First-principles data

Q: What does HSE06 give for NiAs-type VTe?
A: The calculated VBM–CBM gap is 1.08 eV.

Task: estimate the r²SCAN result for Ag$_2$HfTiO$_5$ [P1, triclinic].
Answer: calculated VBM–CBM gap 0.33 eV

Task: estimate the HSE06 result for Mg$_2$MnWN$_4$ [P6$_3$/mmc, hexagonal].
Answer: calculated VBM–CBM gap 0.56 eV

Task: estimate the r²SCAN result for AlHfBO$_5$ [P2$_1$2$_1$2$_1$, orthorhombic].
Answer: calculated VBM–CBM gap 5.04 eV

Task: estimate the r²SCAN result for VZn$_3$ [P4/mmm, tetragonal].
Answer: calculated VBM–CBM gap 0.00 eV

Task: estimate the r2SCAN+rVV10 result for Al$_2$SnO$_5$ [C2/c, monoclinic].
Answer: calculated VBM–CBM gap 4.12 eV

Task: estimate the r²SCAN result for Be4BP [Pnma].
Answer: calculated VBM–CBM gap 0.00 eV

Task: estimate the r2SCAN+rVV10 result for RhZn$_3$Sb$_3$ [P$\bar{3}$1m, trigonal].
Answer: calculated VBM–CBM gap 0.00 eV

Task: estimate the r²SCAN result for MnScN$_2$ [Pmc2$_1$, orthorhombic].
Answer: calculated VBM–CBM gap 0.00 eV

Q: What does HSE06 give for YScAl$_2$O$_6$ [Pmc2$_1$, orthorhombic]?
A: The calculated VBM–CBM gap is 6.31 eV.

Task: estimate the HSE06 result for rhombohedral BiFeO3 [R3c].
Answer: calculated VBM–CBM gap 3.41 eV

Q: What does HSE06 give for Ge$_3$N$_4$ [Cm, monoclinic]?
A: The calculated VBM–CBM gap is 1.49 eV.

Q: What does r2SCAN+rVV10 give for CaScTe$_2$ [P6$_3$/mmc, hexagonal]?
A: The calculated VBM–CBM gap is 0.00 eV.

Q: What does vdW-DF3-opt2 give for MgAl$_2$SbAsSe$_4$ [R3m, rhombohedral]?
A: The calculated VBM–CBM gap is 0.94 eV.

Q: What does HSE06 give for LiBaBiIrO6 [Cm]?
A: The calculated VBM–CBM gap is 1.50 eV.

Task: estimate the HSE06 result for Sr3VO6 [Cmc21].
Answer: calculated VBM–CBM gap 2.32 eV

Task: estimate the r2SCAN+U result for Mn$_3$Cr$_2$Ge$_3$O$_{12}$ [Ia$\bar{3}$d, cubic].
Answer: calculated VBM–CBM gap 2.45 eV

Q: What does r2SCAN+rVV10 give for NiZnAsBr [I4/mmm, tetragonal]?
A: The calculated VBM–CBM gap is 0.00 eV.

Q: What does r²SCAN give for Ca$_3$(O$_3$)(SeO$_3$)$_3$ [P1, triclinic]?
A: The calculated VBM–CBM gap is 0.58 eV.

Task: estimate the r2SCAN+rVV10 result for NiScAlS$_4$ [Pnma, orthorhombic].
Answer: calculated VBM–CBM gap 1.15 eV

Task: estimate the SCAN result for LaMnGa$_3$ [Pm$\bar{3}$m, cubic].
Answer: calculated VBM–CBM gap 0.00 eV

Task: estimate the HSE06+D3 result for LaNbF7 [P21].
Answer: calculated VBM–CBM gap 2.42 eV

Task: estimate the r²SCAN result for CrHf$_3$N$_5$ [C2/m, monoclinic].
Answer: calculated VBM–CBM gap 0.62 eV

Q: What does r2SCAN+rVV10 give for Zr$_3$B$_2$P$_8$O$_{24}$F$_{10}$ [P$\bar{1}$, triclinic]?
A: The calculated VBM–CBM gap is 5.52 eV.